Calculated properties

When a Si atom (in C6H18N3Si; bonded to 3 N, and to Si of the surface) of reacted SiH(NMe2)3 (split into C6H18N3Si (on Si) and H (on Ni)) on clean NiSi(010) surface (indexed in Pnma with b as the shortest axis) (adsorbed at a surface density of 0.89 × 10¹⁴ per cm²) is calculated with r²SCAN+rVV10 (remark: the thin slab distorts; the surface is metastable, as it has a lower form; other products may be lower), the smallest bonded Si–N distance is 1.72 Å, the length of the longest silicon–nitrogen bond is 1.91 Å, the Si–Si bond distance to the substrate surface is 2.37 Å and the vertical offset Δz from the highest non-H atom of the pre-adsorption surface is 2.1 Å.

When the band of the rock of CH2 bonded to C and N (mixed with the rock of CH3 bonded to C; rock of CH3 bonded to N; the higher in wavenumber of 2 such; 2 modes per cell) at the reacting site before the step O-H* + O-Hf(NEtMe)3* → (O)2Hf(NEtMe)2* + HNEtMe (earlier: Hf(NEtMe)4 binds at O-H and loses NEtMe as HNEtMe) on a-SiO2 surface at a coverage of 4.1 OH/nm² (simulation cell of 1.5 nm²) is calculated with r²SCAN+rVV10 (remark: one small patch, and a learned potential made the glass), the contribution of the assigned motion to the band is 27 %.

We ran r²SCAN with HSE06 band edges on interstitial Cl in ScAl7N8 in Cm (an ordered alloy) (remark: a lower state may be missing; a charge may not be stable; the carriers may be the host's own) and found that its highest stable charge state is 4 e.

We ran HSE06+rVV10 on r²SCAN+rVV10 geometries on one Ga atom on free-standing pristine monolayer GaSe (where it lands, in a periodic sheet of 64 atoms) and found that its energy of the highest occupied state referenced to the atom-side vacuum level is -3.82 eV and its lowest unoccupied level relative to vacuum on the atom side is -3.29 eV.

When a vacuum-separated HfO2 (011) slab containing 8 cation planes and constructed from the non-centrosymmetric orthorhombic structure (space group Pca2_1) (polarization axis c, +1.5% applied biaxial strain, 1 OH⁻ bound to the positively poled surface and as many H⁺ to the negatively poled one per 38 Å² cell) is calculated with r²SCAN on r²SCAN+rVV10 geometries (remark: not checked against measurements), the surface energy σ (mean of both faces, relative to the equally strained crystal and free H2O at 0 K) is 1.26 J m-2, the energy relative to the bulk monoclinic (P21/c) phase without strain and free H2O at 0 K is 448.9 meV per cation, the bulk energy change from the unstrained monoclinic (P21/c) phase to the parent crystal at the slab's strain is 73.6 meV per cation and the H2O adsorption energy per pair of charges placed on the faces, relative to the clean slab (negative if exothermic) is -2.703 eV.

We ran HISS on interstitial vanadium (V, which isn't a vacancy) in diamond-cubic Ge in Fd-3m (net spin 3 μB at charge +2 and 4 μB at charge +1) and found that its ΔQ (+2/+1) is 0.76 amu^½ Å and its largest atomic displacement between the +2 and +1 charge states is 0.02 Å.

When gaseous Si(OH)2(OMe)2 (name: dihydroxydimethoxysilane) is calculated with r²SCAN-D4//ωB97X-D3(BJ) (remark: not checked against measurements), the ionization energy without geometry relaxation is 9.84 eV and the adiabatic ionisation energy is 9.26 eV.

When the loss of F⁻ from CFI3 on gas-phase electron attachment to leave neutral CI3 is calculated with r²SCAN-D4//ωB97X-D3(BJ) (remark: not checked against measurements), the 0 K thermochemical threshold energy is 0.82 eV.

We ran PBE0-D3(BJ) on r²SCAN+rVV10 geometries on one Ne atom in a-BN (sp²) (at one supercell's bottleneck, ringed by 9 B and 9 N atoms and centred 2.17 Å from the nearest atom of the empty host, with a closest Ne–N contact of 2.36 Å) (remark: not checked against measurements; the glass is a bond-switching model) and found that its permeation barrier (highest point on the lowest-barrier path through the glass, relative to the free gas) is 0.57 eV.

When the reaction Si-H* + Hf(NEt2)4 → Si-Hf(NEt2)3* + HNEt2 (ligand exchange on a hydrogen-ended surface) on Si(100)-2×1 with both atoms of every dimer capped by a single H (surface supercell of 1.18 nm²) is calculated with r²SCAN+rVV10 (remark: crowded by its periodic images), the d(H–N) at the TS (bond formed) is 1.33 Å, the d(Hf–Si) at the TS (bond formed) is 4.44 Å, the transition-state interatomic distance of the Si–H bond broken in the reaction is 1.83 Å, the transition-state interatomic distance of the Hf–N bond broken in the reaction is 2.16 Å and the lower limit of the transition-state imaginary frequency is 967 1/cm.

When the asymmetric 78° grain boundary (1 -3 -1)/(-4 2 -1) in MnP-type RhSi is calculated with DFT (PBEsol) (remark: not checked against measurements; a lower structure may exist), the grain-boundary energy γGB is 1.09 J m-2.

When interstitial N in β-Ga2O3 in C2/m (charge +2, spin 1/2, about C1 symmetry, nucleus: Ga with 6 O at 1.91 to 2.17 Å, 3.28 Å from the atom with the most spin) is calculated with r²SCAN on HSE06 geometries (remark: the isotropic part lacks core polarization; in a test radical the isotropic part was over 25% off the all-electron value), the isotropic hf interaction constant a of ⁶⁹Ga is 39.3 MHz and the ⁶⁹Ga anisotropic hyperfine parameter b (A∥ = a + 2b) is 3.60 MHz.

We ran r²SCAN+rVV10//rev-vdW-DF2 on tmeda adsorbed on Al/Co-terminated CoAl(110) (tmeda: tetramethylethylenediamine) (remark: the same calculation in rev-vdW-DF2 missed its lab check; the slab's lower magnetic state isn't used) and found that its chemisorption or physisorption energy (negative if bound) is -1.40 eV and its formation energy referenced to gas-phase CH4, NH3 and H2 is 5.08 eV.

When a Zn atom (neighbours O at 1.90, 1.92 and 1.96 Å; H at 1.89 Å; nearest metal Ga at 2.95 Å; 1.89 Å from the defect) at an O vacancy holding one H (charge 0; as H on metal; the missing O was bonded to 2 In, 1 Ga and 1 Zn; nearest metals In at 1.9 Å, Zn at 2.0 Å, Ga at 2.6 Å, In at 2.6 Å and Zn at 3.0 Å) in a-InGaZnO (In:Ga:Zn = 1:3:6) is calculated with HSE06 on r²SCAN geometries (remark: not checked against measurements; a learned potential made the glass; the isotropic part lacks core polarization; this form is never the stable one in HSE06), the ⁶⁷Zn isotropic hyperfine parameter A_iso is 8.9 MHz, the zinc-67 principal hyperfine parameter A of smallest magnitude is 7.9 MHz, the intermediate-magnitude principal component of the zinc-67 hyperfine interaction is 8.3 MHz and the principal ⁶⁷Zn hyperfine coupling constant of largest magnitude is 10.5 MHz.

We ran LAK on a V_O in an a-Al2O3 stack with Mo(110) electrodes on both sides and 6.2 excess O/nm² (in amorphous Al2O3, 6.0 Å from the outermost electrode layer at interface 1, site with 3 Al nearest neighbours, areal density 8.9×10¹³ cm⁻²) (remark: one site in one model; unstable Bader basins) and found that its defect-induced gain in Bader electrons of the electrode is 0.91.

When an O atom (bonded to 2 In and 1 Ga; to 3 In and 1 Ga without the defect; 3.07 Å from the defect) at an O vacancy holding one H (charge -1; as H on metal; the missing O was bonded to 2 In and 1 Ga; nearest metals In at 2.0 Å, In at 2.0 Å, In at 3.4 Å, In at 3.4 Å and In at 3.5 Å) in amorphous In-Ga oxide (In:Ga = 3:1) is calculated with r2SCAN meta-GGA (remark: not checked against measurements; a learned potential made the glass; metals trap two of the electrons, and in HSE06 such forms are almost never as stable as charge +1; without the cell's charged background, about 0.2 eV higher per unit of positive charge; with the core hole its sign may differ), the initial-state O 1s core-level binding energy shift relative to the O average in the defect-free film is -0.15 eV and the O 1s binding energy shift in the initial-state approximation, relative to the same atom without the defect is -0.43 eV.

When the complex formed by C on the Si site and a B atom occupying a Si lattice site in 4H-carborundum in P63mc, #186 (4H polytype, +1 charge state, C1 symmetry) is calculated with PBEsol at r²SCAN's lattice (remark: the structure may be metastable in r2SCAN; the structure changed as it relaxed; further local modes may be missing), the shortest C–C bond length at the defect is 1.524 Å and the ⟨d(B–C)⟩ over 3 C neighbors of the defect B is 1.632 Å.

We ran r²SCAN ΔSCF on r²SCAN+rVV10 geometries on a Cl atom (bonded to Si) of intact adsorbed SiH2Cl2 on Ru(0001), with a quarter layer of O in hcp hollows (2×2) (coverage 0.99 per nm²) (remark: its lab check passed, but had no case like this; at best metastable, as a reacted form is lower; the hole is probably overscreened in this small cell; a charge-transfer final state, so the main line may lie higher) and found that its Cl 2p3/2 BE (vs. EF, one-point calibration to experiment) is 200.16 eV.

We ran LAK on r²SCAN geometries on an In atom (bonded to 6 O at 2.11 to 2.28 Å) in a-InGaZnO (In:Ga:Zn = 2:1:1) (melt-quench model no. 1, without defects) (remark: such values missed their lab check, which had only other elements; a learned potential made the glass) and found that its C_Q (e²qQ/h) of ¹¹⁵In is 209 MHz.

When IrH(PF3)3 adsorbed on Si-terminated IrSi(011) (axes b < a < c) is calculated with optB88-vdW//rev-vdW-DF2 (remark: the same calculation in rev-vdW-DF2 missed its lab check), the E_form using solid Ir and HF, PH3 and H2 gases as references is -8.14 eV.

We ran rev-vdW-DF2 on the reaction Ir(EtCp)* → Ir* + (EtCp)* on Ir(111) (remark: this method puts whole depositions too far uphill) and found that its energy change of the surface reaction, each species adsorbed on its own is 0.68 eV.

When Ti(CH3)F3* + H* → TiF3* + CH4* on γ-TiAl(110) (Al termination) is calculated with rev-vdW-DF2 (remark: this method puts whole depositions too far uphill), the energy change of the surface reaction, each species adsorbed on its own is 0.55 eV.

When Ir on Pt's site in free-standing monolayer 1T-PtSe2 is calculated with r²SCAN+rVV10, the favoured charge state q for EF in the middle of the gap is -1 e.

When the gas-phase dissociation SnMe2(CF3) → SnMe(CF3) + CH3 is calculated with PBE0-D3(BJ)//ωB97X-D3(BJ) (remark: not checked against measurements), the BDE at 0 K is 1.64 eV.